BiKO<sub>2</sub> in R-3m, P = 15 GPa by DFT (PBE) => calculated direct band gap 1.702 eV